Calculated properties

GeBi2Te4 (#166), W_Bi, 1 of 8 replaced | mBEEF | net spin moment of the cell: 3 μB | largest spin moment on one atom: 2.008 μB
MgAu2O4 (C2/c), neutral Mg vacancy, 28-atom cell | DFT (PBEsol) (remark: doubtful: it relaxed to a cell whose proportions differ from the given one's by over 8%) | net spin moment of the cell: 1.965 μB | largest spin moment on one atom: 0.293 μB
Y2CBr2 (#166), As_C, 1 of 7 replaced | r²SCAN+D3(BJ) (remark: doubtful) | net spin moment of the cell: 0.316 μB | largest spin moment on one atom: 0.011 μB
β-Li3TaO4 (C2/c), Ge substituting for Ta, 1 in 4 | r²SCAN+D3(BJ)-ATM | net spin moment of the cell: 1 μB | largest spin moment on one atom: 0.443 μB
VAg3S3Se (#160), Cd_Ag, 1 of 12 replaced | DFT (r2SCAN) | net spin moment of the cell: 1 μB | largest spin moment on one atom: 0.705 μB
ordered K0.5Na0.5MgP (#99), neutral V_P (site 2 of 2), 24-atom simulation cell | PBEsol+D3(BJ) (remark: doubtful) | net spin moment of the cell: 0.000 μB | largest spin moment on one atom: 0.000 μB
α-Ga2O3 (#167), Pd_Ga, 1 of 16 replaced | r²SCAN+D3(BJ)-ATM | net spin moment of the cell: 1 μB | largest spin moment on one atom: 0.602 μB
fergusonite TaLuO4 (#15), Al_Ta, 1 of 4 replaced | OFR2 | net spin moment of the cell: 2 μB | largest spin moment on one atom: 0.550 μB
LiNbO3-type SnZnO3 (#161), Ca_Sn, 1 of 8 replaced | N12 | net spin moment of the cell: 1.999 μB | largest spin moment on one atom: 0.198 μB
PdPt2Co5 (#139), Au_Co (next to 6 Co, 2 Pd and 4 Pt), 1 of 20 replaced | r²SCAN+rVV10 (remark: doubtful: the cells may differ in a second way, such as a distortion that only some of them made, so their differences needn't come from the stated change) | net spin moment of the cell: 42.86 μB
LaBaNO (#26), neutral N_i, 32-atom simulation cell | r²SCAN+D3(BJ)-ATM (remark: doubtful: it relaxed to a cell whose proportions differ from the given one's by over 8%) | net spin moment of the cell: 1 μB | largest spin moment on one atom: 0.182 μB
hexagonal WO3 (#191), Hf_W, Hf doping level: 16.7% | DFT (r2SCAN) | net spin moment of the cell: 2 μB | largest spin moment on one atom: 0.159 μB
VTa2O6 (#136), Pt_Ta, 1 of 8 replaced | DFT (PBEsol) (remark: not the ground state; doubtful: the moment doesn't fit the electron count, so bands are partly filled on this k-mesh) | net spin moment of the cell: 8.333 μB | largest spin moment on one atom: 1.722 μB
AlIn3Sc2N6 (#25), neutral V_Sc (site 2 of 2), 48-atom simulation cell | DFT (PBEsol) (remark: doubtful: the moment doesn't fit the electron count, so bands are partly filled on this k-mesh) | net spin moment of the cell: 0.802 μB | largest spin moment on one atom: 0.110 μB
Bi2Ge3O9 (#176), Zn_Bi, 1 of 4 replaced | r²SCAN+rVV10 (remark: doubtful: the moment doesn't fit the electron count, so bands are partly filled on this k-mesh) | net spin moment of the cell: 0.778 μB | largest spin moment on one atom: 0.111 μB
Pb3O4 (#55), Bi_Pb (site 1 of 2), 1 of 12 replaced | DFT (PBEsol) (remark: doubtful: the moment doesn't fit the electron count, so bands are partly filled on this k-mesh) | net spin moment of the cell: 0.778 μB | largest spin moment on one atom: 0.123 μB